DFT (PBE) run on tetragonal TaTi₂ (I4/mmm) finished: E_form = 0.1 eV/atom
r²SCAN+rVV10 run on triclinic SnPbTl₂F₆ (P1) finished: mean atomic volume = 19 Å3/atom
DFT (r2SCAN) run on cubic Al₃Os₄Re (Im3̄m) finished: E_form = -0.3 eV/atom
DFT (r2SCAN) run on monoclinic VNbCaO₆ (Cm) finished: E_form = -2.9 eV/atom
DFT (r2SCAN) run on tetragonal lanthanum arsenate (LaAsO₄) (I4₁/amd) finished: shear modulus μ = 37 GPa, Young's modulus E = 99 GPa
r²SCAN+rVV10 run on ilmenite NiTiO3 (R-3) finished: E_form = -2.5 eV/atom; vs lab value: formation enthalpy = -1202.4 kJ/mol (298 K)
DFT (r2SCAN) run on rhombohedral La₃CsO₅ (R3m) finished: net magnetic moment μ = 0.0 μB per atom
DFT (r2SCAN) run on tetragonal Be₅Ni₄ThSi₄ (I4/mcm) finished: net magnetic moment μ = 0.0 μB per atom